Simulation summary

NaBa3TaO6 (R-3c) by r2SCAN → D_calc 6.47 g/cc, signed distance to the hull of all other phases (positive above) -69 meV per atom, cohesive energy of the solid 5.91 eV per atom
La4ZnSe3 (I4/mmm) by r2SCAN+rVV10 → D_calc 6.22 g/cc, signed distance to the hull of all other phases (positive above) 14 meV per atom, cohesive energy of the solid 5.11 eV per atom, density of states at the Fermi level 0.46 per eV per atom
HgTl2Sb (P4/mmm) by r2SCAN+rVV10 → D_calc 10.99 g/cc, cohesive energy of the solid 2.01 eV per atom, density of states at the Fermi level 0.399 per eV per atom
Zn3Ga2Se6 (P3m1) by r2SCAN+rVV10 → D_calc 5.38 g/cc, signed distance to the hull of all other phases (positive above) 121 meV per atom, cohesive energy of the solid 3.15 eV per atom, density of states at the Fermi level 0.09 per eV per atom
IrO2 (P42/mnm) by r2SCAN → D_calc 11.70 g/cc, signed distance to the hull of all other phases (positive above) -246 meV per atom, cohesive energy of the solid 5.22 eV per atom, density of states at the Fermi level 0.47 per eV per atom [measured: density 11.7 g/cm³ (tetragonal, 298 K), cohesive energy 4.6736 eV per atom (tetragonal, 0 K)]
ZrW7S16 (R3m) by HSE06+D3 → D_calc 7.69 g/cc, signed distance to the hull of all other phases (positive above) 88 meV per atom
Sr2Pd2In (C2/c) by r2SCAN+rVV10 → D_calc 6.62 g/cc, signed distance to the hull of all other phases (positive above) -37 meV per atom, cohesive energy of the solid 3.78 eV per atom, density of states at the Fermi level 0.30 per eV per atom
D8₈ Mn5Si3 by r2SCAN+rVV10 → D_calc 5.94 g/cc, signed distance to the hull of all other phases (positive above) -54 meV per atom, cohesive energy of the solid 4.37 eV per atom, density of states at the Fermi level 0.38 per eV per atom [measured: density 6.02 g/cm³ (X-ray)]